r²SCAN molecular dynamics gives one impact of a neutral 6.8 eV Xe atom on pristine Pt(111) (incident angle 45° (0° = normal), undeflected path 0.94 Å from one Pt and 1.90 Å from a second, both in the topmost layer, sample at 0 K) (remark: one trajectory, not a mean) a greatest depth of the Xe (below the host's highest atom, negative above it) of -1.87 Å, a closest approach of the projectile to any Pt atom of 2.31 Å and a greatest recoil energy of any of the slab's Pt atoms of 0.67 eV.